Computed values

Calculations on Ag2SeS (R-3m) with PET-OMat-S (machine-learned potential) yield a formation energy of 0.04 eV per atom.

With rev-vdW-DF2, we obtain for K2GeAs2 (Ibam) a theoretical band gap of 0.71 eV.

With GGA-PBE, we obtain for cubic AlP ((001) plane strained biaxially by +1.6%) a volume of 21.3 Å³ per atom.

With WC, we obtain for LaSb3O8 (Cm) (remark: doubtful: it includes the strain energy of another functional's geometry) a formation energy of -1.80 eV per atom.

Calculations on SnGe11 (P3m1) with r²SCAN yield a shear modulus (Hill average) of 48.14 GPa, a Young's modulus (Hill average) of 116.3 GPa, an elastic constant C11 of 135.1 GPa, an elastic constant C12 of 37.12 GPa, an elastic constant C13 of 22.86 GPa and an elastic constant C33 of 160.6 GPa.

With GGA-PBEsol, we obtain for ScPO4 (I-4) (cell parameters taken from AlPO4) a mean distance to the nearest neighbour of 1.610 Å and a mean distance from the Sc site to its 4 nearest neighbours of 1.957 Å.

With GGA-PBE, we obtain for Zn2HfSnO6 (R3) an elastic constant C33 of 180.6 GPa, an elastic constant C44 of 71.38 GPa, a Poisson's ratio (Hill average) of 0.245, a longitudinal speed of sound in a polycrystal of 5.517 km/s, a transverse speed of sound in a polycrystal of 3.204 km/s and an elastic Debye temperature of 464.2 K.

Calculations on EuCo2Si2 (I4/mmm) (-1% biaxial strain in the (001) plane) with GGA-PBE yield a strain normal to the (001) plane of 0.948 %.

With GGA-PBE, we obtain for ZrWN2 (R-3m) (on the lattice of ZrTiN2) a mean distance to the nearest neighbour of 2.200 Å and a mean distance from the W site to its 6 nearest neighbours of 2.184 Å.

Calculations on Hf2IrAgSn2 (R3m) (uniaxial strain ∥ [1-100]: +0.8%) with GGA-PBE yield a hole mass (harmonic mean over directions) of 0.407 m_e.

Calculations on HfNb2N3 (I4/mmm) (+1.5% biaxial strain in the (110) plane) with r²SCAN yield a lattice constant a of 3.153 Å, a lattice constant c of 13.78 Å, a density of 9.850 g/cm³, a mean distance to the nearest neighbour of 2.202 Å, a shortest distance from N to its first shell of neighbours of 2.187 Å and a longest distance from N to its first shell of neighbours of 2.481 Å.

With MS2, we obtain for a nanosheet of ZrReSe4 (cell parameters taken from MoReSe4) a work function of 5.36 eV.